Simulation summary

HSE06 predicts that K2Cd2F2BrCl3 (Pm) has an avg. distance from Cl to its 2 NNs of 2.675 Å and an avg. distance from Br to its 2 NNs of 2.787 Å.
HISS predicts that a (111)-cut slab of Pt (roughly 9 Å in thickness, outermost Pt sites occupied by Ni) (remark: doubtful: the cells may be in different spin or electronic states, so their differences needn't come from the stated change) has a total magnetic moment per atom of 0.56 μ_B/atom.
PBEsol+DMFT gives a (10-11)-oriented surface of Co2Al3 (R-3m) (film thickness 7.1 Å) a largest paramagnetic-state d-shell local moment at long times of 1.040 μB, a largest equal-time local magnetic moment of any d shell of 1.623 μB and a quasiparticle mass renormalization of 2.143.
HSE06 gives a (010)-oriented surface of FrCuAs (C2/m) (film thickness 4.1 Å) (remark: doubtful) a calculated E_g (direct) of 0.370 eV.
MACE-MPA-0 (machine-learned potential) gives KGaPH (P3m1) a formation energy from the elements of -0.42 eV/atom.
optB88-vdW gives the (100) surface of Ru4Rh5 (I4/mmm) (8.0 Å film) a work function φ of 4.54 eV.
r²SCAN predicts that Na substituting for Sr (10-fold site) in Sr3V2O8 (R-3m) (1 in 6) has a total spin moment per cell of 1 μB and a maximum local spin moment of 0.162 μB.
PET-MAD-S 1.6 (machine-learned potential) gives Sc on the Al site (6-fold site) in theta-Al2O3 (sublattice concentration 1/24) a substitutional energy of -0.92 eV.
rev-vdW-DF2 gives Sn3Te2S2 (P-1) an average DOS within approximately ±0.4 eV of the Fermi level of 0.380 states/eV per atom.
r²SCAN gives the (100) surface of Fe5O8 (C2/m) (9.5 Å film) a surface energy of 1.13 J/m2.
WC predicts that a (10-10)-oriented surface of Au5Cu (P-62m) (film thickness 8.5 Å) (remark: doubtful: it includes the strain energy of another functional's geometry) has a surface energy of 1.20 J/m2.
PET-OMat-S (machine-learned potential) gives a neutral Pd-on-La antisite (next to 8 Cu and 4 Pd) in La2PdCu3 (Fmmm) (pure-element reservoirs, 36-atom supercell) a formation enthalpy of 1.93 eV.